vdW-DF-cx run on cadmium(II) chloride (#166), 2D form, 4 layers (remark: doubtful) finished: mh* (harmonic average over directions) = 4.472 m_e
DFT (PBE) run on In₂PAs (#156) finished: calculated VBM–CBM gap = 0.23 eV
DFT (PBEsol) run on Zr₂N₂O (#62), (001)-oriented surface, 16.8 Å film finished: calculated VBM–CBM gap = 0.80 eV
DFT (LDA) run on MoTiN₂ (#164), (101̄0)-oriented surface, 7.3 Å film finished: electronic DOS in a window of about ±0.2 eV centered on the Fermi energy = 0.568 states/eV per atom
DFT (LDA) run on AuNi₂Ir (#47), (110)-oriented surface, 4.3 Å film finished: electronic DOS in a window of about ±0.2 eV centered on the Fermi energy = 1.682 states/eV per atom, spin polarization near EF = -17.29 %, maximum spin magnetic moment on a single atom = 0.596 Bohr magnetons
DFT (PBE) run on Li₂Na₂SeS₃ (#156) finished: me* = 0.42 m_e
DFT (PBE) run on PbAu₂P₂ (#63), (110)-oriented surface, 12.7 Å film finished: work function = 4.49 eV
MACE-MPA-0 (machine-learned potential) run on AlYScN₃ (#156), (112̄0)-oriented surface, 6.3 Å film finished: surface energy γ = 1.56 J/m²
HSE06@PBE run on GeSb₂Se₄, 2D form (remark: doubtful: the step to a band edge, which was taken from another method's bands, may not hold here) finished: CBM depth below vacuum = 4.61 eV
SevenNet-0 (machine-learned potential) run on Al₄GaN₅ (#12) (remark: without LO-TO splitting) finished: highest Γ-point phonon frequency = 745 cm-1
DFT (PBEsol) run on B20 RuGe (#198), (001)-oriented surface, 9.7 Å film finished: work function = 4.66 eV
DFT (PBE) run on AlInPSb (#1), substitutional Fe impurity at the Al site (site 3 of 3), 1 in 6 (remark: doubtful: the moment doesn't fit the electron count, so bands are partly filled on this k-mesh) finished: total magnetic moment per cell = 3.869 Bohr magnetons, maximum spin magnetic moment on a single atom = 3.016 Bohr magnetons
DFT (PBE) run on PtMo (#51), (100)-oriented surface, 4.5 Å film finished: surface energy γ = 2.17 J/m²
DFT (PBEsol) run on ZnBe₅O₆ (#8), neutral Be vacancy (site 5 of 5), 36-atom cell (remark: doubtful: the moment doesn't fit the electron count, so bands are partly filled on this k-mesh) finished: total magnetic moment per cell = 1.529 Bohr magnetons, maximum spin magnetic moment on a single atom = 0.284 Bohr magnetons
PBE+D3(BJ) run on Al₄Li₅ (#164), (101̄0)-oriented surface, 15.4 Å film finished: work function = 3.39 eV
DFT (PBE) run on SiGe (#44), substitutional As impurity at the Ge site (site 1 of 5), 20% As finished: lattice parameter a = 3.963 angstrom, cell parameter along the b axis = 3.990 angstrom, c-axis lattice parameter = 28.09 angstrom, mean distance between the dopant and its 4 nearest neighbours = 2.516 angstrom, relative change in volume per atom = 1.150 %
MACE-MPA-0 (machine-learned potential) run on GaNi₂Mg (#225), (110)-oriented surface, 8.3 Å film finished: surface energy γ = 1.20 J/m²
PBE+D3(BJ) run on InAl2P2As (Imm2), (100) surface, 4.0 Å film (remark: doubtful: it includes the strain energy of another functional's geometry) finished: surface energy γ = 0.80 J/m²
MACE-MPA-0 (machine-learned potential) run on BeCo₂Ti (#225) finished: formation energy = -0.40 eV atom⁻¹
DFT (PBEsol) run on Pb₂GaHg₂Pt (#166), (112̄0)-oriented surface, 7.1 Å film (remark: doubtful) finished: electronic DOS in a window of about ±0.2 eV centered on the Fermi energy = 0.383 states/eV per atom
DFT (PBEsol) run on AlInAsSb (#160), (112̄0)-oriented surface, 8.6 Å film finished: calculated VBM–CBM gap = 0.87 eV
DFT (r2SCAN) run on AlCuNi (#156), neutral interstitial N, 27-atom cell finished: electronic DOS in a window of about ±0.4 eV centered on the Fermi energy = 0.543 states/eV per atom
DFT (PBEsol) run on AgLi₃ (#194), substitutional Mg impurity at the Li site, 1 in 18 finished: lattice parameter a = 5.736 angstrom, c-axis lattice parameter = 4.629 angstrom, mean distance between the dopant and its 12 nearest neighbours = 2.888 angstrom, relative change in volume per atom = 1.177 %
PET-MAD-S 1.6 (machine-learned potential) run on Ga2AlP3 (P3m1), neutral Al-on-Ga antisite (site 1 of 2), 54-atom cell, from the pure elements finished: defect formation energy = -0.42 eV